Calculated properties

[r²SCAN+rVV10] C24H24CuN6O8S2 [P-1]: elastic constant (C45) = -5.5 GPa, elastic constant (C46) = -1.7 GPa, elastic constant (C56) = 3.3 GPa
[r²SCAN] Li2Ag4P6O18·2H2O [P-1]: elastic constant (C44) = 14.2 GPa, elastic constant (C55) = 17.9 GPa, elastic constant (C66) = 14.5 GPa, elastic constant (C14) = 5.6 GPa, elastic constant (C15) = -0.2 GPa, elastic constant (C16) = 1.4 GPa